Relaxed structures from a DFT study of these cases:
- a 2-atom Pt cluster on monolayer MoTe2
- a single Pt adatom on monolayer MoTe2
- a 3-atom Pt cluster on monolayer MoTe2
- a 4-atom Pt cluster on monolayer MoTe2
- a 5-atom Pt cluster on monolayer MoTe2
- a 6-atom Pt cluster on monolayer MoTe2

They can include metastable forms and reference structures, such as a clean host or a free molecule. Learned potentials proposed many of the starting structures, and made any amorphous part.

A slab (Mo16Pt5Te32), relaxed in r2SCAN+rVV10:
53
Lattice="14.1584 0 0 7.0792 12.2615 0 0 0 22.1" pbc="T T F"
Te 12.388 7.092 1.919
Te 12.354 1.003 2.024
Te 1.727 1.051 1.969
Te 10.588 4.048 2.016
Te 3.558 4.104 1.952
Te 7.092 4.092 2.007
Te 14.137 4.079 1.969
Te 8.843 7.123 1.967
Te 15.939 7.146 1.958
Te 5.343 7.173 2.015
Te 7.061 10.234 1.966
Te 10.629 10.214 2.017
Te 14.203 10.248 2.032
Te 17.726 10.232 1.991
Te 5.346 1.039 2.072
Te 8.803 0.993 2.105
Mo 12.447 9.083 3.723
Mo 8.791 9.161 3.747
Mo 3.485 0.068 3.757
Mo 5.301 3.148 3.807
Mo 8.819 3.069 3.846
Mo 12.386 3.058 3.8
Mo 15.935 3.115 3.757
Mo 3.54 6.125 3.757
Mo 7.114 6.117 3.805
Mo 10.627 6.127 3.766
Mo 14.15 6.117 3.753
Mo 16.003 9.168 3.772
Mo 19.486 9.24 3.802
Mo 7.074 12.246 3.796
Mo 17.686 12.23 3.844
Mo 14.14 12.237 3.905
Te 10.656 10.182 5.415
Te 12.393 1.018 5.602
Te 1.698 1.123 5.568
Te 5.136 1.17 5.627
Te 3.511 4.144 5.586
Te 7.072 4.117 5.633
Te 10.627 4.107 5.592
Te 14.157 4.103 5.57
Te 12.37 7.103 5.596
Te 15.946 7.116 5.554
Te 5.315 7.161 5.559
Te 8.904 7.169 5.617
Te 14.181 9.992 5.584
Te 7.136 10.241 5.634
Te 17.713 10.192 5.626
Te 8.931 1.072 5.738
Pt 13.982 12.164 6.88
Pt 3.362 0.376 7.329
Pt 10.742 8.282 7.306
Pt 9.107 10.355 7.491
Pt 11.977 10.623 7.681

A slab (Mo16Pt5Te32), relaxed in r2SCAN+rVV10:
53
Lattice="14.1584 0 0 7.0792 12.2615 0 0 0 22.1" pbc="T T F"
Te 5.316 1.011 1.945
Te 12.385 0.992 1.914
Te 3.538 4.096 1.947
Te 14.184 4.107 1.913
Te 7.072 10.216 1.946
Te 10.632 10.217 1.947
Te 1.765 1.025 1.988
Te 8.844 1.028 1.997
Te 5.345 7.132 2.039
Te 15.935 7.14 2.01
Te 12.38 7.153 1.996
Te 14.165 10.214 1.982
Te 17.711 10.218 2.01
Te 7.07 4.098 2.115
Te 10.593 4.102 2.141
Te 8.834 7.155 2.114
Mo 12.547 2.976 3.732
Mo 15.921 3.122 3.747
Mo 10.653 12.243 3.746
Mo 21.186 12.239 3.748
Mo 10.641 0.035 3.783
Mo 5.211 3.008 3.78
Mo 3.555 6.101 3.795
Mo 14.138 6.094 3.783
Mo 5.344 9.199 3.794
Mo 12.389 9.201 3.777
Mo 15.926 9.198 3.79
Mo 8.847 9.309 3.78
Mo 14.151 12.26 3.777
Mo 8.773 2.942 3.87
Mo 7.03 6.158 3.904
Mo 10.687 6.258 3.869
Te 10.748 4.013 5.356
Te 1.766 1.025 5.495
Te 5.284 0.978 5.581
Te 12.417 1.01 5.598
Te 6.89 3.982 5.626
Te 3.489 4.071 5.592
Te 14.183 4.069 5.598
Te 15.928 7.134 5.562
Te 8.844 7.368 5.627
Te 14.154 10.22 5.571
Te 17.714 10.227 5.562
Te 7.068 10.27 5.593
Te 10.643 10.261 5.579
Te 8.843 0.791 5.696
Te 5.145 7.248 5.706
Te 12.585 7.273 5.696
Pt 8.872 3.038 6.902
Pt 10.656 6.124 6.902
Pt 7.078 6.13 6.965
Pt 11.339 3.669 7.782
Pt 8.913 5.073 8.442

A slab (Mo16Pt5Te32), relaxed in PBEsol:
53
Lattice="13.9651 0 0 6.9826 12.0942 0 0 0 21.7983" pbc="T T F"
Te 17.416 10.105 1.837
Te 1.759 1.023 1.909
Te 5.209 1.004 1.939
Te 8.71 1.016 1.898
Te 12.226 1.016 1.887
Te 3.499 4.003 1.899
Te 10.478 4.041 1.881
Te 13.994 4.04 1.936
Te 12.218 7.058 1.91
Te 15.686 7.057 1.858
Te 13.926 10.074 1.933
Te 6.99 4.037 1.974
Te 5.272 7.04 2.038
Te 10.417 10.047 2.027
Te 7.042 10.091 1.979
Te 8.722 7.07 2.098
Mo 6.975 0.008 3.727
Mo 13.986 0.065 3.718
Mo 1.79 3.005 3.737
Mo 5.222 3.018 3.749
Mo 8.778 3.011 3.722
Mo 12.197 3.029 3.689
Mo 17.344 6.007 3.695
Mo 13.974 6.095 3.711
Mo 15.723 9.058 3.684
Mo 19.135 9.206 3.681
Mo 17.439 12.093 3.68
Mo 3.458 0.016 3.759
Mo 7.019 5.952 3.847
Mo 10.566 5.987 3.751
Mo 12.215 9.032 3.761
Mo 8.708 9.108 3.89
Te 5.112 7.149 5.374
Te 5.228 0.992 5.547
Te 8.75 0.979 5.517
Te 12.193 1.046 5.492
Te 13.966 4.038 5.48
Te 13.996 10.07 5.511
Te 17.375 10.111 5.535
Te 1.733 1.026 5.571
Te 7.02 3.747 5.632
Te 10.514 3.979 5.555
Te 3.522 4.056 5.582
Te 8.907 6.933 5.632
Te 12.276 7.036 5.572
Te 15.714 7.085 5.572
Te 6.77 10.215 5.59
Te 10.627 10.169 5.664
Pt 6.909 5.945 6.847
Pt 8.627 9.115 6.879
Pt 17.531 8.195 7.305
Pt 4.341 5.717 7.477
Pt 6.192 8.347 7.571

A slab (Mo16Pt5Te32), relaxed in rev-vdW-DF2:
53
Lattice="14.1524 0 0 7.0762 12.2564 0 0 0 22.0907" pbc="T T F"
Te 8.831 1.032 1.947
Te 12.389 1.032 1.935
Te 3.546 4.056 1.943
Te 10.62 4.094 1.932
Te 15.893 7.153 1.902
Te 17.654 10.241 1.884
Te 1.784 1.033 1.95
Te 5.283 1.018 1.982
Te 7.087 4.093 2.019
Te 14.178 4.091 1.976
Te 12.377 7.152 1.954
Te 7.132 10.227 2.024
Te 14.115 10.211 1.974
Te 5.338 7.134 2.075
Te 8.838 7.162 2.139
Te 10.561 10.183 2.07
Mo 12.366 3.07 3.746
Mo 17.578 6.089 3.741
Mo 15.933 9.182 3.735
Mo 19.392 9.32 3.731
Mo 17.677 12.255 3.735
Mo 3.508 0.017 3.808
Mo 7.07 0.007 3.778
Mo 14.174 0.066 3.767
Mo 1.809 3.043 3.782
Mo 5.295 3.06 3.798
Mo 8.895 3.054 3.778
Mo 10.702 6.071 3.804
Mo 14.156 6.171 3.758
Mo 12.383 9.155 3.809
Mo 7.107 6.039 3.896
Mo 8.828 9.227 3.937
Te 5.172 7.241 5.436
Te 14.16 4.093 5.542
Te 1.759 1.038 5.625
Te 5.3 1.008 5.603
Te 8.868 0.992 5.576
Te 12.362 1.057 5.553
Te 10.657 4.036 5.614
Te 3.566 4.109 5.628
Te 12.437 7.132 5.626
Te 15.918 7.178 5.617
Te 14.184 10.205 5.57
Te 17.613 10.239 5.593
Te 6.877 10.341 5.64
Te 7.111 3.817 5.69
Te 9.012 7.032 5.697
Te 10.768 10.303 5.718
Pt 6.975 6.044 6.919
Pt 8.755 9.241 6.958
Pt 17.811 8.291 7.394
Pt 4.387 5.772 7.572
Pt 6.306 8.472 7.669

A slab (Mo16Pt5Te32), relaxed in PBEsol:
53
Lattice="13.9651 0 0 6.9826 12.0942 0 0 0 21.7983" pbc="T T F"
Te 12.212 0.977 1.843
Te 13.988 4.053 1.843
Te 1.736 1.013 1.933
Te 5.244 1 1.875
Te 8.725 1.016 1.933
Te 3.49 4.04 1.881
Te 12.211 7.053 1.932
Te 6.974 10.076 1.881
Te 10.484 10.076 1.876
Te 13.973 10.074 1.917
Te 5.279 7.031 1.979
Te 15.72 7.04 1.952
Te 17.475 10.078 1.952
Te 6.973 4.045 2.065
Te 10.447 4.047 2.104
Te 8.711 7.056 2.065
Mo 6.972 0.001 3.718
Mo 10.5 0.04 3.73
Mo 12.388 2.926 3.679
Mo 5.132 2.963 3.727
Mo 15.7 3.091 3.693
Mo 3.513 6.012 3.744
Mo 13.943 6.004 3.73
Mo 5.278 9.069 3.743
Mo 12.215 9.079 3.718
Mo 15.709 9.072 3.739
Mo 8.727 9.191 3.727
Mo 10.513 12.072 3.686
Mo 20.884 12.07 3.693
Mo 8.645 2.891 3.828
Mo 10.547 6.186 3.828
Mo 6.932 6.076 3.867
Te 10.606 3.955 5.302
Te 1.741 1.011 5.438
Te 5.209 0.96 5.538
Te 15.714 7.033 5.518
Te 10.501 10.126 5.537
Te 13.957 10.083 5.523
Te 17.477 10.087 5.518
Te 8.719 0.752 5.649
Te 12.246 1 5.566
Te 6.784 3.92 5.584
Te 3.437 4.012 5.554
Te 13.985 4.012 5.566
Te 12.437 7.191 5.649
Te 8.726 7.282 5.585
Te 6.972 10.135 5.554
Te 5.062 7.156 5.669
Pt 8.758 2.973 6.87
Pt 6.979 6.049 6.947
Pt 10.533 6.046 6.87
Pt 11.227 3.595 7.72
Pt 8.813 4.99 8.42

A slab (Mo16Pt5Te32), relaxed in rev-vdW-DF2:
53
Lattice="14.1524 0 0 7.0762 12.2564 0 0 0 22.0907" pbc="T T F"
Te 5.315 1.011 1.923
Te 12.378 0.992 1.89
Te 3.537 4.094 1.924
Te 14.175 4.105 1.89
Te 7.068 10.211 1.924
Te 10.627 10.212 1.923
Te 1.762 1.025 1.976
Te 8.841 1.031 1.98
Te 5.345 7.128 2.021
Te 12.373 7.148 1.979
Te 15.929 7.136 1.995
Te 14.159 10.21 1.964
Te 17.706 10.214 1.995
Te 7.067 4.096 2.106
Te 10.59 4.099 2.139
Te 8.832 7.153 2.105
Mo 12.55 2.968 3.731
Mo 15.913 3.129 3.743
Mo 10.653 12.234 3.74
Mo 21.168 12.231 3.743
Mo 7.067 0.001 3.773
Mo 10.639 0.041 3.781
Mo 5.202 3.003 3.776
Mo 3.558 6.094 3.792
Mo 14.129 6.086 3.781
Mo 5.346 9.193 3.792
Mo 12.379 9.199 3.773
Mo 15.919 9.194 3.789
Mo 8.844 9.313 3.776
Mo 8.766 2.936 3.878
Mo 7.026 6.157 3.91
Mo 10.686 6.262 3.878
Te 10.747 4.009 5.367
Te 1.764 1.024 5.497
Te 5.28 0.977 5.595
Te 12.411 1.01 5.617
Te 6.882 3.979 5.638
Te 3.486 4.067 5.608
Te 14.177 4.067 5.617
Te 15.923 7.128 5.574
Te 8.84 7.37 5.639
Te 14.146 10.218 5.582
Te 17.71 10.223 5.574
Te 7.066 10.268 5.609
Te 10.639 10.259 5.594
Te 8.838 0.78 5.709
Te 5.137 7.248 5.721
Te 12.589 7.276 5.71
Pt 8.87 3.026 6.949
Pt 10.661 6.125 6.95
Pt 7.07 6.132 7.02
Pt 11.36 3.653 7.817
Pt 8.914 5.067 8.512

A slab (Mo16Pt6Te32), relaxed in r2SCAN+rVV10:
54
Lattice="14.1584 0 0 7.0792 12.2615 0 0 0 22.1" pbc="T T F"
Te 5.377 0.983 1.882
Te 3.578 4.114 1.944
Te 14.065 4.139 1.911
Te 1.723 0.969 2.034
Te 8.859 1.03 2.02
Te 7.154 4.115 1.962
Te 10.633 4.09 2.028
Te 5.354 7.192 1.962
Te 12.389 7.17 2.027
Te 15.883 7.178 1.973
Te 10.624 10.168 1.984
Te 14.16 10.209 2.028
Te 17.701 10.201 2.046
Te 12.369 1.01 2.058
Te 8.864 7.18 2.057
Te 7.064 10.21 2.054
Mo 5.413 2.992 3.692
Mo 15.823 3.178 3.66
Mo 17.711 6.22 3.712
Mo 10.763 12.217 3.717
Mo 7.067 0.012 3.786
Mo 8.863 3.088 3.817
Mo 12.419 3.085 3.823
Mo 7.056 6.122 3.802
Mo 10.642 6.132 3.826
Mo 14.16 6.107 3.8
Mo 5.321 9.163 3.838
Mo 12.372 9.203 3.826
Mo 15.914 9.169 3.819
Mo 17.67 12.255 3.831
Mo 8.861 9.241 3.853
Mo 21.137 12.193 3.863
Te 1.839 1.092 5.287
Te 3.566 4.087 5.313
Te 8.812 1.026 5.603
Te 5.313 1.056 5.612
Te 7.032 4.093 5.616
Te 10.626 4.108 5.621
Te 5.284 7.078 5.631
Te 8.852 7.135 5.597
Te 15.945 7.078 5.626
Te 12.411 7.157 5.614
Te 14.161 10.226 5.604
Te 17.682 10.198 5.614
Te 12.236 1.091 5.693
Te 14.2 4.07 5.661
Te 7.058 10.07 5.726
Te 10.614 10.293 5.663
Pt 0.115 0.106 6.901
Pt 5.003 4.94 7.291
Pt 2.798 0.08 7.432
Pt 16.451 4.891 7.39
Pt 15.45 2.443 7.512
Pt 3.906 2.522 7.479

A slab (Mo16Pt6Te32), relaxed in r2SCAN+rVV10:
54
Lattice="14.1584 0 0 7.0792 12.2615 0 0 0 22.1" pbc="T T F"
Te 1.765 1.071 1.938
Te 5.355 1.042 1.971
Te 8.834 1.006 2.028
Te 12.362 1.034 1.97
Te 3.543 4.102 2.004
Te 7.078 4.077 1.989
Te 10.617 4.078 1.983
Te 14.148 4.104 1.975
Te 5.295 7.118 1.954
Te 8.845 7.101 1.977
Te 12.398 7.167 2.047
Te 15.921 7.171 2.029
Te 7.057 10.204 1.981
Te 17.666 10.214 2
Te 10.686 10.224 2.072
Te 14.159 10.206 2.06
Mo 14.152 0.046 3.734
Mo 3.542 0.142 3.757
Mo 5.322 3.053 3.793
Mo 8.848 3.072 3.793
Mo 12.388 3.063 3.778
Mo 15.902 3.091 3.774
Mo 3.554 6.144 3.798
Mo 7.041 6.115 3.782
Mo 10.617 6.103 3.793
Mo 14.165 6.108 3.807
Mo 8.828 9.135 3.751
Mo 19.425 9.139 3.755
Mo 15.929 9.213 3.842
Mo 14.133 12.26 3.838
Mo 17.717 12.257 3.799
Mo 12.479 9.156 3.877
Te 10.546 10.322 5.388
Te 7.038 10.21 5.467
Te 5.298 1.049 5.622
Te 8.869 1.04 5.597
Te 12.407 1.007 5.611
Te 1.749 1.082 5.573
Te 3.537 4.099 5.573
Te 7.073 4.083 5.59
Te 10.618 4.059 5.594
Te 14.151 4.066 5.595
Te 8.843 7.111 5.578
Te 15.928 7.141 5.604
Te 5.306 7.15 5.609
Te 17.752 10.236 5.627
Te 12.381 6.97 5.695
Te 14.276 10.287 5.744
Pt 12.219 9.242 6.938
Pt 19.625 10.725 7.435
Pt 7.831 11.986 7.455
Pt 9.946 8.035 7.636
Pt 7.703 9.296 7.74
Pt 10.084 10.698 7.814

A slab (Mo16Pt6Te32, net moment 2 μB), relaxed in r2SCAN+rVV10:
54
Lattice="14.1584 0 0 7.0792 12.2615 0 0 0 22.1" pbc="T T F"
Te 5.24 1.057 1.902
Te 14.154 10.141 1.902
Te 1.732 1.015 1.979
Te 3.52 4.095 1.971
Te 7.118 4.117 1.989
Te 14.123 4.067 2.012
Te 12.364 7.123 1.979
Te 15.925 7.132 1.971
Te 5.327 7.163 1.98
Te 8.864 7.171 2.029
Te 7.103 10.221 2.029
Te 10.612 10.214 2.017
Te 17.744 10.237 1.989
Te 8.895 1.048 2.107
Te 12.391 1.016 2.051
Te 10.614 4.092 2.051
Mo 5.327 3.086 3.735
Mo 15.955 9.202 3.735
Mo 13.992 12.165 3.656
Mo 0.017 0.002 3.83
Mo 3.518 0.037 3.768
Mo 1.761 3.044 3.78
Mo 12.371 3.055 3.849
Mo 3.547 6.134 3.766
Mo 7.08 6.147 3.795
Mo 10.628 6.145 3.83
Mo 14.135 6.133 3.78
Mo 5.323 9.188 3.795
Mo 8.854 9.199 3.835
Mo 12.41 9.159 3.768
Mo 8.835 3.22 3.869
Mo 17.826 12.172 3.868
Te 8.73 0.952 5.267
Te 5.302 1.046 5.547
Te 3.531 4.084 5.548
Te 15.921 7.147 5.547
Te 14.175 10.2 5.548
Te 1.795 1.028 5.608
Te 14.191 4.106 5.591
Te 5.303 7.149 5.58
Te 8.843 7.153 5.619
Te 12.406 7.172 5.608
Te 7.077 10.212 5.618
Te 10.682 10.255 5.596
Te 12.506 1.07 5.723
Te 6.89 4.191 5.689
Te 10.719 4.164 5.722
Te 17.693 10.002 5.689
Pt 8.755 2.917 6.925
Pt 17.525 12.255 6.925
Pt 12.434 11.26 7.315
Pt 6.738 1.334 7.629
Pt 15.148 11.294 7.63
Pt 9.119 1.177 8.819

A slab (Mo16Pt6Te32), relaxed in r2SCAN+rVV10:
54
Lattice="14.1584 0 0 7.0792 12.2615 0 0 0 22.1" pbc="T T F"
Te 8.85 0.993 1.945
Te 1.795 1.005 1.966
Te 5.297 1.022 1.992
Te 12.392 1.013 2.023
Te 3.551 4.1 1.98
Te 7.056 4.102 1.979
Te 10.591 4.074 1.957
Te 14.181 4.068 1.991
Te 5.311 7.157 2.004
Te 8.816 7.174 1.96
Te 15.962 7.165 1.998
Te 7.094 10.201 2.013
Te 14.145 10.217 2.037
Te 17.696 10.218 2
Te 12.378 7.178 2.103
Te 10.628 10.214 2.052
Mo 8.818 3.016 3.733
Mo 0.053 0 3.784
Mo 3.529 0.016 3.807
Mo 7.092 0.042 3.776
Mo 1.807 3.024 3.771
Mo 5.297 3.069 3.779
Mo 12.371 3.095 3.775
Mo 3.562 6.125 3.805
Mo 10.484 6.086 3.771
Mo 14.246 6.093 3.783
Mo 7.092 6.152 3.793
Mo 8.849 9.161 3.825
Mo 15.943 9.2 3.813
Mo 19.46 9.2 3.801
Mo 17.665 12.254 3.795
Mo 12.386 9.29 3.865
Te 12.359 7.053 5.414
Te 10.528 4.043 5.545
Te 1.761 1.042 5.623
Te 5.313 1.036 5.583
Te 8.843 1.044 5.593
Te 12.429 1.006 5.569
Te 14.216 4.013 5.573
Te 3.554 4.072 5.591
Te 7.075 4.076 5.556
Te 8.832 7.138 5.637
Te 5.327 7.153 5.597
Te 15.958 7.171 5.606
Te 7.066 10.223 5.593
Te 17.716 10.225 5.607
Te 14.289 10.343 5.649
Te 10.488 10.306 5.704
Pt 12.427 9.092 6.912
Pt 13.39 2.402 7.481
Pt 14.432 7.453 7.587
Pt 11.422 4.128 7.834
Pt 13.899 4.959 7.916
Pt 11.902 6.666 7.916

A slab (Mo16Pt6Te32), relaxed in r2SCAN+rVV10:
54
Lattice="14.1584 0 0 7.0792 12.2615 0 0 0 22.1" pbc="T T F"
Te 3.492 4.069 1.937
Te 1.762 1.005 1.996
Te 5.315 0.97 1.961
Te 12.365 1.012 2.031
Te 10.611 4.072 2.042
Te 14.129 4.093 1.965
Te 5.311 7.187 1.99
Te 8.897 7.183 1.977
Te 12.395 7.159 1.987
Te 15.904 7.168 1.985
Te 7.098 10.244 1.96
Te 10.628 10.222 1.994
Te 14.168 10.235 2.039
Te 17.682 10.245 1.995
Te 8.856 1.03 2.059
Te 7.104 4.036 2.073
Mo 5.187 2.98 3.748
Mo 17.663 6.109 3.743
Mo 7.064 0.028 3.838
Mo 12.415 3.074 3.801
Mo 15.881 3.075 3.759
Mo 10.646 6.143 3.799
Mo 14.15 6.123 3.781
Mo 7.126 6.191 3.75
Mo 8.843 9.235 3.786
Mo 12.383 9.188 3.8
Mo 15.954 9.189 3.811
Mo 19.482 9.274 3.768
Mo 7.078 12.24 3.795
Mo 17.676 12.24 3.836
Mo 10.642 12.26 3.79
Mo 8.926 3.011 3.872
Te 6.946 4.103 5.38
Te 5.298 7.204 5.455
Te 1.761 1.022 5.566
Te 5.281 1.023 5.626
Te 12.396 1.024 5.594
Te 3.472 4.06 5.557
Te 14.173 4.092 5.597
Te 15.95 7.146 5.619
Te 8.895 7.178 5.578
Te 12.413 7.164 5.6
Te 7.081 10.229 5.61
Te 10.621 10.231 5.591
Te 14.157 10.197 5.598
Te 8.85 0.892 5.734
Te 10.779 4.169 5.688
Te 17.715 10.165 5.657
Pt 8.727 3.204 6.92
Pt 17.916 8.035 7.357
Pt 4.058 5.413 7.565
Pt 8.465 5.789 7.617
Pt 6.355 4.208 7.817
Pt 6.203 7 7.783

A slab (Mo16Pt6Te32), relaxed in r2SCAN+rVV10:
54
Lattice="14.1584 0 0 7.0792 12.2615 0 0 0 22.1" pbc="T T F"
Te 1.787 1.044 1.98
Te 5.313 1.03 2.015
Te 8.837 1.028 2.013
Te 12.378 1.039 1.969
Te 3.54 4.083 2.017
Te 7.073 4.069 1.988
Te 10.617 4.075 1.991
Te 14.159 4.081 2.019
Te 5.287 7.128 1.998
Te 8.856 7.134 2.016
Te 12.407 7.141 1.981
Te 15.92 7.145 2.005
Te 7.078 10.243 2.018
Te 10.646 10.231 2.016
Te 14.165 10.218 1.993
Te 17.67 10.219 1.994
Mo 3.533 0.034 3.808
Mo 10.635 0.012 3.784
Mo 14.157 0.08 3.777
Mo 12.368 3.049 3.793
Mo 1.778 3.051 3.807
Mo 5.322 3.07 3.812
Mo 8.841 3.082 3.801
Mo 7.055 6.096 3.786
Mo 10.666 6.106 3.788
Mo 14.152 6.134 3.803
Mo 17.672 6.121 3.81
Mo 8.871 9.203 3.783
Mo 12.428 9.168 3.791
Mo 15.905 9.189 3.799
Mo 19.435 9.184 3.767
Mo 14.152 12.247 3.808
Te 8.862 7.117 5.513
Te 10.667 10.22 5.538
Te 7.061 10.296 5.509
Te 1.763 1.031 5.62
Te 5.314 1.028 5.608
Te 8.856 1.023 5.585
Te 12.379 1.012 5.618
Te 3.535 4.078 5.606
Te 7.081 4.088 5.614
Te 10.624 4.079 5.602
Te 14.149 4.077 5.586
Te 5.311 7.146 5.582
Te 12.397 7.141 5.612
Te 15.911 7.147 5.609
Te 14.159 10.209 5.61
Te 17.695 10.241 5.574
Pt 19.284 10.526 7.534
Pt 6.267 8.195 7.635
Pt 8.82 7.694 7.93
Pt 10.258 9.872 7.973
Pt 7.684 10.317 7.98
Pt 8.862 9.222 9.976

A slab (Mo16Pt6Te32), relaxed in r2SCAN+rVV10:
54
Lattice="14.1584 0 0 7.0792 12.2615 0 0 0 22.1" pbc="T T F"
Te 12.396 0.982 1.943
Te 14.192 4.089 1.93
Te 14.159 10.203 1.934
Te 1.756 1.009 1.999
Te 5.288 1.022 1.974
Te 8.846 1.015 1.98
Te 3.544 4.086 1.96
Te 7.062 4.097 2.027
Te 5.358 7.15 2.016
Te 12.352 7.152 2.013
Te 15.959 7.155 1.967
Te 7.1 10.218 2.017
Te 10.588 10.214 1.991
Te 17.721 10.228 2.011
Te 10.576 4.12 2.143
Te 8.877 7.148 2.077
Mo 12.508 2.987 3.727
Mo 14.175 6.118 3.742
Mo 14.146 12.227 3.738
Mo 10.637 0.043 3.795
Mo 14.129 0.01 3.799
Mo 8.701 2.96 3.829
Mo 1.786 3.078 3.768
Mo 5.271 3.061 3.783
Mo 3.561 6.114 3.773
Mo 5.335 9.199 3.804
Mo 8.848 9.205 3.837
Mo 12.396 9.236 3.757
Mo 15.916 9.199 3.766
Mo 10.614 12.252 3.782
Mo 7.1 6.13 3.854
Mo 10.639 6.263 3.918
Te 10.644 3.998 5.358
Te 14.181 4.103 5.542
Te 15.955 7.145 5.549
Te 8.795 0.814 5.639
Te 1.775 1.029 5.57
Te 5.31 1.004 5.558
Te 3.517 4.084 5.584
Te 5.282 7.167 5.603
Te 12.617 7.293 5.647
Te 7.07 10.248 5.614
Te 10.639 10.23 5.595
Te 14.159 10.224 5.562
Te 17.7 10.213 5.565
Te 12.364 1.065 5.661
Te 6.928 4.107 5.657
Te 8.755 7.231 5.762
Pt 10.8 6.049 6.942
Pt 8.82 3.001 6.981
Pt 11.418 2.772 7.521
Pt 13.188 4.726 7.751
Pt 9.937 4.464 8.768
Pt 11.818 6.078 9.349

A slab (Mo16Pt6Te32), relaxed in r2SCAN+rVV10:
54
Lattice="14.1584 0 0 7.0792 12.2615 0 0 0 22.1" pbc="T T F"
Te 3.517 4.037 1.806
Te 5.323 7.169 1.82
Te 5.311 0.981 1.922
Te 12.383 1.038 1.935
Te 14.139 4.046 1.914
Te 7.103 4.074 1.878
Te 8.842 7.147 1.88
Te 12.334 7.166 1.895
Te 7.064 10.234 1.932
Te 1.751 1.011 1.968
Te 8.855 1.02 1.972
Te 10.615 4.076 1.99
Te 15.919 7.162 1.976
Te 10.604 10.198 1.963
Te 14.157 10.219 1.97
Te 17.698 10.246 1.985
Mo 5.286 3.075 3.644
Mo 3.653 6.008 3.61
Mo 7.048 6.137 3.633
Mo 15.949 3.105 3.716
Mo 14.042 6.074 3.678
Mo 10.591 6.17 3.731
Mo 5.33 9.155 3.685
Mo 8.807 9.151 3.732
Mo 12.389 9.16 3.748
Mo 10.618 12.256 3.743
Mo 7.07 0.004 3.761
Mo 14.104 0.018 3.755
Mo 10.669 0.058 3.77
Mo 12.414 3.04 3.766
Mo 8.81 3.059 3.752
Mo 15.904 9.263 3.775
Te 15.968 6.98 5.293
Pt 5.279 7.108 5.324
Te 1.767 1.05 5.511
Te 5.289 1.081 5.51
Te 10.6 4.105 5.516
Te 6.966 4.172 5.491
Te 8.741 7.122 5.508
Te 12.368 7.131 5.543
Te 10.587 10.192 5.516
Te 17.812 10.251 5.539
Te 8.842 1.035 5.552
Te 12.404 1.051 5.603
Te 3.61 4.134 5.552
Te 14.203 4.105 5.564
Te 7.103 10.211 5.562
Te 14.037 10.274 5.622
Pt 15.937 8.97 6.819
Pt 5.376 9.05 7.158
Pt 5.327 5.28 7.26
Pt 15.835 5.412 7.27
Pt 17.646 7.217 7.719
Te 5.71 7.22 8.925

A slab (Mo16Pt6Te32), relaxed in PBEsol:
54
Lattice="13.9651 0 0 6.9826 12.0942 0 0 0 21.7983" pbc="T T F"
Te 1.739 0.994 1.934
Te 5.243 0.958 1.893
Te 3.446 4.017 1.877
Te 13.934 4.037 1.901
Te 5.238 7.087 1.938
Te 8.776 7.086 1.915
Te 12.227 7.057 1.924
Te 15.69 7.067 1.927
Te 7.001 10.105 1.893
Te 10.481 10.083 1.929
Te 17.442 10.102 1.927
Te 8.735 1.017 1.995
Te 12.196 1.003 1.966
Te 7.011 3.979 2.033
Te 10.459 4.017 1.98
Te 13.976 10.095 1.976
Mo 3.516 0 3.734
Mo 5.109 2.936 3.699
Mo 12.241 3.037 3.748
Mo 15.663 3.036 3.707
Mo 13.959 6.036 3.731
Mo 17.423 6.022 3.702
Mo 7.033 6.113 3.706
Mo 10.499 6.06 3.747
Mo 8.718 9.111 3.732
Mo 12.211 9.061 3.741
Mo 19.218 9.151 3.714
Mo 6.979 12.074 3.738
Mo 6.963 0.03 3.781
Mo 8.814 2.963 3.833
Mo 15.74 9.062 3.756
Mo 17.438 12.07 3.778
Te 6.851 4.048 5.341
Te 5.226 7.109 5.416
Te 1.735 1.007 5.518
Te 12.226 1.012 5.545
Te 3.421 3.997 5.52
Te 8.778 7.091 5.54
Te 10.476 10.094 5.543
Te 13.962 10.054 5.547
Te 5.208 1.008 5.587
Te 13.978 4.035 5.557
Te 15.733 7.048 5.586
Te 12.245 7.068 5.556
Te 17.474 10.03 5.613
Te 6.984 10.091 5.569
Te 8.729 0.852 5.685
Te 10.635 4.125 5.654
Pt 8.609 3.126 6.902
Pt 17.651 7.949 7.329
Pt 3.965 5.345 7.543
Pt 8.375 5.69 7.577
Pt 6.126 6.899 7.748
Pt 6.248 4.137 7.786

A slab (Mo16Pt6Te32), relaxed in rev-vdW-DF2:
54
Lattice="14.1524 0 0 7.0762 12.2564 0 0 0 22.0907" pbc="T T F"
Te 5.312 0.974 1.942
Te 3.495 4.07 1.923
Te 14.125 4.09 1.94
Te 7.094 10.238 1.94
Te 1.762 1.006 1.977
Te 8.852 1.03 2.041
Te 12.36 1.012 2.008
Te 10.604 4.071 2.025
Te 5.31 7.181 1.983
Te 8.889 7.179 1.961
Te 12.389 7.155 1.966
Te 15.899 7.163 1.971
Te 10.622 10.218 1.975
Te 14.164 10.231 2.021
Te 17.676 10.239 1.974
Te 7.1 4.037 2.07
Mo 3.561 -0.001 3.786
Mo 7.057 0.03 3.834
Mo 5.183 2.979 3.752
Mo 12.413 3.074 3.793
Mo 15.873 3.075 3.754
Mo 10.64 6.142 3.796
Mo 14.141 6.116 3.776
Mo 17.656 6.104 3.751
Mo 7.125 6.192 3.76
Mo 8.837 9.232 3.783
Mo 12.377 9.184 3.794
Mo 15.95 9.185 3.808
Mo 19.474 9.271 3.767
Mo 7.074 12.235 3.789
Mo 17.671 12.233 3.829
Mo 8.926 3.008 3.878
Te 6.946 4.102 5.403
Te 5.291 7.203 5.478
Te 1.759 1.022 5.576
Te 5.277 1.02 5.643
Te 12.391 1.024 5.601
Te 3.467 4.056 5.576
Te 14.167 4.088 5.61
Te 15.937 7.142 5.632
Te 8.895 7.177 5.597
Te 12.409 7.163 5.612
Te 7.079 10.226 5.624
Te 10.616 10.227 5.602
Te 14.15 10.191 5.608
Te 8.847 0.881 5.743
Te 10.78 4.171 5.697
Te 17.709 10.164 5.671
Pt 8.731 3.19 6.974
Pt 17.885 8.036 7.412
Pt 4.029 5.4 7.633
Pt 8.475 5.787 7.676
Pt 6.197 6.995 7.837
Pt 6.344 4.194 7.876
